DFT results

dimer-reconstructed Si(100)-(2×1) surface with each dimer atom capped by one H, etch step H2O2(g) → H2O (near the surface, with no covalent bond to it) + O (on the site's own Si and its neighbour Si), with the surface's Si-Si parted (the first reaction of H2O2 near the Si-H end group's bond of (*Si)2(*SiH)SiH), periodic surface cell, 1.18 nm² in area by ωB97M-V//r2SCAN+rVV10 with a CCSD(T) cluster correction (remark: not checked against measurements) → adsorption energy of the unreacted molecule (negative = exothermic) -0.29 eV, reaction energy ΔEr from the isolated reactants to the product -5.52 eV